Computed values

We ran r²SCAN on LuNi₄Cd (space group No. 216) and found that its occupation n_4d per Cd atom is 9.9 and its normalized first moment of the occupied Cd 4d projected density of states about EF is -9.15 eV.
We ran r²SCAN on Y₂RhGe₂ (space group No. 12) and found that its elastic constant C46 is 10.0 GPa.
When La5ZnSi3 (space group P-62m) is calculated with r²SCAN, the G-modulus is 19.4 GPa, the Young's modulus is 52.0 GPa, the Poisson ratio is 0.34, the density is 5.65 g/cc, the bulk modulus (K) is 53.2 GPa and the universal elastic anisotropy (AU) is 0.36.
We ran r2SCAN+rVV10 shifted to the HSE06 gap on C₁₇H₁₅CdNO₆ (space group No. 15) and found that its photon energy hν at the 1 per micron onset of direct absorption is 4.31 eV, its calculated absorption onset energy minus bandgap is 0.04 eV, its photon energy hν at the 10 per micron onset of direct absorption is 4.42 eV, its linear absorption coefficient (direct transitions, 589 nm) is 0.00 per μm and its ideal PCE at 0.5 μm absorber thickness (direct transitions only) is 0.0 %.
When Ti₂MoSi₆ (space group No. 21) is calculated with r²SCAN, the mean Bader atomic volume of titanium is 9.5 Å³, the mean Bader atomic volume of molybdenum is 14.9 Å³ and the mean Bader atomic volume of silicon is 14.9 Å³.
We ran r²SCAN on RaBPO₅ (space group No. 154) and found that its energy separation between the two highest valence bands is 0.29 eV.
When MgMnHfSe₄ (space group No. 74) is calculated with r²SCAN, the E_form is -1.3 eV per atom.
We ran r2SCAN+U on rhombohedral iron chlorine boracite and found that its net spin moment is 0.0 μB per atom.
We ran r2SCAN+U on CaMnO3 (space group Pnma) and found that its elastic constant C11 is 317 GPa, its elastic constant C12 is 111 GPa, its elastic constant C13 is 135 GPa, its elastic constant C22 is 358 GPa, its elastic constant C23 is 125 GPa and its elastic constant C33 is 331 GPa.
We ran r²SCAN on Hf₂MnCo (space group No. 123) and found that its magnitude of the spin contribution to the cobalt magnetic moment in the presence of SOC is 1.13 μB.
When La₂PdCuGe₂ (space group No. 187) is calculated with r²SCAN, the cell volume per atom is 23 Å³ per atom.
We ran r²SCAN on Ca₃Mg₂Al₉ (space group No. 71) and found that its Ca 3d contribution to N(EF) in states per eV per Ca atom is 0.40 and its Al 3p contribution to N(EF) in states per eV per Al atom is 0.29.
When Ba₂SrCaAu (space group No. 123) is calculated with r²SCAN, the T_lum (film thickness 10 nm) is 58 %, the spectral width of the hyperbolic regime is 0.00 eV and the average interband dielectric loss factor ε″ over the 800–2500 nm band is 28.
We ran HSE on Lu2Te4O11 (space group C2/c) and found that its calculated electronic band gap is 4.6 eV.
We ran HSE on RaHoAgS₃ (space group No. 12) (remark: 4f levels left out) and found that its calculated electronic band gap is 2.0 eV.
When Tb₂Ti₃Si₄ (space group No. 92) is calculated with r²SCAN (remark: 4f moments left out), the d ln μ/d ln V of the magnetic moment μ is 4.56 and the bulk modulus (K) is 117 GPa.
When CsGaTiO₄ (space group No. 8) is calculated with HSE, the calculated electronic band gap is 5.6 eV.
We ran r²SCAN on TiV₂Pt (space group No. 40) and found that its plasma frequency ωp is 2.42 eV, its RMS Fermi velocity is 2.31 ×10⁵ m/s, its product of resistivity and mean free path is 21.1 ×10⁻¹⁶ Ω m², its minimum unscreened plasma frequency is 2.14 eV, its maximum Drude plasma frequency is 2.78 eV and its best-axis ρλ is 17.1 ×10⁻¹⁶ Ω m².
We ran r2SCAN+rVV10 on CuS2F (space group C2221) and found that its reflectance at a wavelength of 450 nm is 50 %, its reflectance at a wavelength of 550 nm is 53 %, its reflectance at a wavelength of 633 nm is 49 % and its reflectance at a wavelength of 650 nm is 49 %.
We ran r²SCAN on Ba₂Sr(BO₃)₂ (space group No. 12) and found that its mean Bader atomic volume of barium is 23.7 Å³, its mean Bader atomic volume of strontium is 16.1 Å³, its mean Bader atomic volume of boron is 1.6 Å³ and its mean Bader atomic volume of oxygen is 15.8 Å³.
When BaMgAlSn₂ (space group No. 119) is calculated with r²SCAN, the ε2 at 3 eV excluding the intraband (Drude) term is 17 and the ε2 at 5 eV excluding the intraband (Drude) term is 5.7.
We ran r2SCAN+rVV10 on the 121Sb Mössbauer effect in Sr₄BiSbO (space group No. 63) and found that its Sb isomer shift relative to InSb is 1.64 mm/s, its Sb Mössbauer quadrupole coupling constant e²qQ is 1.59 mm/s, its Vzz at the Sb nucleus is -3.62 ×10²¹ V/m² and its EFG asymmetry parameter η at the Sb site is 0.58.
When Au4SnSb3 (space group Imm2) is calculated with r²SCAN, the bulk modulus B0 is 91 GPa.
When MnPdPt2 (space group P4/mmm) is calculated with r²SCAN, the saturation magnetization is 0.93 T and the DOS spin polarization at EF is 1 %.
When MgTa₂B₆ (space group No. 191) is calculated with r²SCAN, the ε2 at 0.5 eV excluding the intraband (Drude) term is 44, the ε2 at 0.75 eV excluding the intraband (Drude) term is 32, the ε2 at 1 eV excluding the intraband (Drude) term is 26, the ε2 at 1.25 eV excluding the intraband (Drude) term is 27, the ε2 at 1.5 eV excluding the intraband (Drude) term is 26 and the ε2 at 2 eV excluding the intraband (Drude) term is 23.
When Ca₆RhTe₂ (space group No. 189) is calculated with r2SCAN+rVV10, the nearest-neighbour bond length d(Ca–Rh) is 2.97 Å and the nearest-neighbour bond length d(Ca–Te) is 3.25 Å.
We ran r²SCAN on Sc₂Al (space group No. 194) (remark: metallic, and in good metals electrons carry most of the heat) and found that its Pugh ratio (K/G) is 1.43, its longitudinal speed of sound is 6.84 km s⁻¹, its transverse elastic wave velocity vt is 4.12 km s⁻¹, its mean sound velocity vm is 4.55 km s⁻¹, its T_Debye is 489 K and its minimum lattice thermal conductivity is 1.1 W/m·K.
When Sr2Rh4Ga3Sn (space group P-4m2) is calculated with r²SCAN, the occupation n_4d per Rh atom is 8.6, the normalized first moment of the occupied Rh 4d projected density of states about EF is -2.25 eV, the occupation n_4s per Ga atom is 1.3, the normalized first moment of the occupied Ga 4s projected density of states about EF is -6.59 eV, the occupation n_4p per Ga atom is 2.2 and the normalized first moment of the occupied Ga 4p projected density of states about EF is -2.75 eV.
We ran r²SCAN on Sr3MoO6 (space group P21/c) and found that its elastic constant C46 is 9.9 GPa.
When Y₂Cu₄ZnSi₃ (space group No. 115) is calculated with r²SCAN (remark: metallic, and in good metals electrons carry most of the heat), the Pugh ratio (K/G) is 1.83, the longitudinal speed of sound is 5.82 km s⁻¹, the transverse elastic wave velocity vt is 3.27 km s⁻¹, the mean sound velocity vm is 3.64 km s⁻¹, the T_Debye is 433 K and the minimum lattice thermal conductivity is 1.1 W/m·K.
When lanthanum zinc titanate (space group No. 14) is calculated with r2SCAN shifted to the HSE06 gap, the n(589 nm) at 46° from c is 2.20, the refractive index for 589 nm light polarised parallel to the b-axis is 2.21 and the refractive index for 589 nm light polarised at an angle of 10° to the a-axis is 2.22.
When Mg₅HfPd₆ (space group No. 71) is calculated with r²SCAN, the ε2 at 0.5 eV excluding the intraband (Drude) term is 88, the ε2 at 0.75 eV excluding the intraband (Drude) term is 60, the ε2 at 1 eV excluding the intraband (Drude) term is 35, the ε2 at 1.25 eV excluding the intraband (Drude) term is 25, the ε2 at 1.5 eV excluding the intraband (Drude) term is 18 and the ε2 at 2 eV excluding the intraband (Drude) term is 12.